Simulation summary

Formula	Case	Method	Remark	Bader atomic charge q(C) in the electronic ground state [e]	Atoms-in-molecules (AIM) charge on C with the core vacancy present and its charge counted [e]	Change in adsorbate Bader electron population from the ground state to the core-hole state (overestimates electron transfer)
bare W(110) slab	C atom (in C8H13Pt; bonded to H, 2 C and Pt) of reacted Pt(MeCp)Me3 (split into C8H13Pt (on W) and CH3 (on W)), surface coverage 0.88 nm⁻²	r2SCAN on r2SCAN+rVV10 geometries	other products may be lower	-0.06	-1.23	0.87